DFT results

Sr2CuO2I2, freestanding sheet, +0.5% biaxial strain in its plane by PBE+D3(BJ) (remark: doubtful) => average DOS within approximately ±0.2 eV of the Fermi level 0.143 states/eV per atom